DFT results

Within r²SCAN on HSE06 geometries, a Hg-for-Sn substitution in rutile SnO2 (No. 136) (0 charge state, total spin 1, close to D2h) is found to have a total net spin on mercury atoms of 0.44 electrons, a total net spin on oxygen atoms of 1.56 electrons and a total net spin on tin atoms of 0.00 electrons.